DFT results

compound  case  method  remark  Ga 1s BE shift (initial state only) vs. mean Ga BE of the defect-free film [eV]  initial-state Ga 1s core-level binding energy shift relative to the same atom in the defect-free structure [eV]
non-crystalline In–Ga–Zn oxide with [In]:[Ga]:[Zn] = 1:3:2  Ga atom (neighbours O at 1.78, 1.82, 1.86 and 1.88 Å; nearest metal Ga at 3.07 Å; 2.3 Å from the defect) at interstitial H (charge +1; as a hydroxyl; nearest metals Ga at 2.3 Å, Zn at 2.4 Å, Zn at 2.7 Å, Zn at 2.7 Å and Ga at 3.2 Å)  r²SCAN  not checked against measurements; a learned potential made the glass; without the cell's charged background, about 0.2 eV higher per unit of positive charge; with the core hole its sign may differ  0.28  0.68
reduced-density amorphous InGaZnO₄ (ρ = 4.75 g cm⁻³)  Ga atom (bonded to 4 O; 3.91 Å from the defect) at an O vacancy holding two H (charge 0; as two H on metals; the missing O was bonded to 2 In and 1 Ga; nearest metals Ga at 1.7 Å, In at 2.0 Å, In at 2.4 Å, Ga at 3.3 Å and Zn at 3.8 Å)  r²SCAN  not checked against measurements; a learned potential made the glass; with the core hole its sign may differ  0.04  0.00
amorphous Ga-Zn-O with Ga:Zn = 5:1  Ga atom (bonded to 5 O; 3.04 Å from the defect) at an O vacancy holding one H (charge -1; as H on metal; the missing O was bonded to 3 Ga; nearest metals Ga at 1.3 Å, Ga at 2.0 Å, Ga at 2.4 Å, Ga at 3.0 Å and Ga at 3.5 Å)  r²SCAN  not checked against measurements; a learned potential made the glass; metals trap two of the electrons, and in HSE06 such forms are almost never as stable as charge +1; without the cell's charged background, about 0.2 eV higher per unit of positive charge; with the core hole its sign may differ  -0.09  -0.15
amorphous-phase Ga₂O₃  Ga atom (bonded to 6 O; 2.50 Å from the defect) at interstitial H (charge +1; as a hydroxyl; nearest metals Ga at 2.4 Å, Ga at 2.5 Å, Ga at 2.6 Å, Ga at 2.6 Å and Ga at 2.7 Å)  r²SCAN  not checked against measurements; a learned potential made the glass; without the cell's charged background, about 0.2 eV higher per unit of positive charge; with the core hole its sign may differ  -0.32  0.19
non-crystalline In–Ga–Zn oxide with [In]:[Ga]:[Zn] = 2:2:1  Ga atom (bonded to 4 O; 3.56 Å from the defect) at interstitial H (charge -1; as H on metal; nearest metals In at 1.8 Å, In at 2.0 Å, Ga at 2.8 Å, In at 3.1 Å and Zn at 3.2 Å)  r²SCAN  not checked against measurements; a learned potential made the glass; usually not the lowest form at this charge; without the cell's charged background, about 0.2 eV higher per unit of positive charge; with the core hole its sign may differ  -0.20  -0.15